- amorphous oxide of Ga and Zn in the atomic ratio 1:1, Ga atom (with a share of the trapped electrons; neighbours O at 1.87, 1.93 and 1.98 Å; nearest metal Ga at 2.47 Å; 1.66 Å from the defect) at an O vacancy holding one H (charge -1; as H on metal; the missing O was bonded to 2 Ga and 2 Zn; nearest metals Ga at 1.1 Å, Ga at 1.7 Å, Zn at 2.3 Å, Zn at 2.4 Å and Zn at 3.5 Å): LAK ΔSCF on r²SCAN geometries (remark: not checked against measurements; a learned potential made the glass; metals trap two of the electrons; without the cell's charged background, about 0.2 eV higher per unit of positive charge) ΔE_B(Ga 2p) with respect to the pristine-film Ga average -0.35 eV